Simulation summary

## scandium sesquiselenide (Sc2Se3), scandium-site lead in a sheet, 1/14 substitution
r2SCAN+rVV10 results
remark: doubtful
ionization energy: 6.5 eV

## rhombohedral CaZnAsCl in #166, free-standing 2D crystal, number of layers: 1
r2SCAN+D3(BJ) results
ionization energy: 5.1 eV

## monoclinic Ta2S3(1 1 0) slab in #11, 8.6 Å thick layer
PBEsol results
ionization energy: 3.4 eV

## monoclinic In2Ga2S3Se3(1 0 0) slab in #5, 14.3 Å thick layer
mBEEF results
ionization energy: 6.2 eV

## Ag2TlAsS4 in I222, (001) surface, 12.1 Å film
rSCAN results
ionization energy: 5.5 eV

## tetragonal dilithium oxide (Li2O) in #136, (1 0 1)-oriented surface, 10.0 Å thick layer
HSE06 results
ionization energy: 4.9 eV

## K2S2O5 in P21/m, (010) surface, 12.3 Å film
HISS results
ionization energy: 6.9 eV

## HfS2Cl2, chlorine-site iodine in a sheet, 1/12 substitution
PBEsol results
ionization energy: 6.0 eV

## rutile-type silicon(IV) oxide(1 0 0) slab, 10.5 Å thick layer
PBEsol results
ionization energy: 8.6 eV
observed: SiO2 (amorphous): ionisation energy = 9.4 eV

## orthorhombic lead hexafluorozirconate (PbZrF6) in #67, (1 1 0)-oriented surface, 9.3 Å thick layer
vdW-DF-C09 results
ionization energy: 8.5 eV

## magnesium carbodiimide (MgCN2), film with its surfaces parallel to the (11-20) planes, thickness ≈ 8 Å
PBEsol results
ionization energy: 5.3 eV

## α-copper divanadate(0 1 0) slab, 10.2 Å thick layer
r2SCAN+D3(BJ) results
remark: not the ground state
ionization energy: 6.9 eV

## monoclinic Rb2Li2PbO4(0 1 0) slab in #12, 3.4 Å thick layer
HISS results
ionization energy: 5.1 eV

## cubic AgSnSb(1 1 0) slab in #216, 7.1 Å thick layer
HISS results
ionization energy: 4.5 eV

## barite-type strontium sulphate(0 0 1) slab, 6.9 Å thick layer
r2SCAN results
ionization energy: 7.5 eV

## tetragonal Cs2PdI2Cl4(1 0 0) slab in #139, 16.1 Å thick layer
r2SCAN results
ionization energy: 6.6 eV

## orthorhombic PtSnSe(1 0 0) slab in #29, 6.3 Å thick layer
PBEsol results
ionization energy: 4.5 eV

## monoclinic SnGe(1 0 0) slab in #4, hydrogen-terminated film, 12.6 Å thick
PBEsol results
ionization energy: 4.8 eV

## LiAlP2S6, phosphorus-site tellurium in a sheet, 1/8 substitution
optB88-vdW results
ionization energy: 5.5 eV

## rhombohedral Cd5SSeTe3(11-20) slab in #160, 4.4 Å thick layer
HSE06 results
ionization energy: 6.1 eV

## AuGaS2 in Cc, (010) surface, 4.2 Å film
r2SCAN results
ionization energy: 5.7 eV

## InSnBr3 in R3c, (11-20) surface, 8.0 Å film
PBEsol results
ionization energy: 5.7 eV

## Cu2SiO3 in Cmc21, (110) surface, 14.0 Å film
r2SCAN results
ionization energy: 5.9 eV

## trigonal In4P2AsSb(11-20) slab in #156, 6.4 Å thick layer
PBEsol results
ionization energy: 5.1 eV

## hexagonal FrZnBi(11-20) slab in #187, 7.0 Å thick layer
HSE06 results
ionization energy: 3.8 eV

## MgTiO3 in P-1, (100) surface, 10.0 Å film
PBEsol results
ionization energy: 5.6 eV

## tetragonal BaO2 in I4/mmm, (100) surface, 15.1 Å film
HSE06 results
ionization energy: 4.4 eV

## monoclinic Rb2NaMnO4(0 1 0) slab in #11, 8.9 Å thick layer
HSE06 results
ionization energy: 5.3 eV

## monoclinic HgSbTeI(0 1 0) slab in #8, 8.5 Å thick layer
HISS results
ionization energy: 5.7 eV

## SrInAlTe4 in P4/nbm, (100) surface, 8.2 Å film
PBEsol results
ionization energy: 5.6 eV

## tetragonal Ag2CdSiS4(1 0 0) slab in #121, 5.5 Å thick layer
r2SCAN results
ionization energy: 6.2 eV

## trigonal Cd2ZnSe3(10-10) slab in #157, 12.6 Å thick layer
HISS results
ionization energy: 6.7 eV